Simulation summary

Crystal; System; Theory; ⁶⁹Ga quadrupole coupling constant [MHz]; Atomic spin population (Voronoi partitioning) [electrons]
GaN; Rh on the Ga site (Rh_{Ga}), charge +1, spin 1/2, about C1 symmetry, nucleus: Ga with 4 N at 1.93 to 1.94 Å, 3.27 Å from the atom with the most spin; PBEsol on HSE06 geometries; 7.93; 0.014
beta-Ga2O3; Fe on the Ga site (Fe_{Ga}), charge -1, spin 2, on the Ga site with 6 O at a mean 2.00 Å, about Cs symmetry, nucleus: Ga with 6 O at 1.89 to 2.11 Å, 3.04 Å from the atom with the most spin, mean of 2 alike; r2SCAN on HSE06 geometries; -7.19; -0.004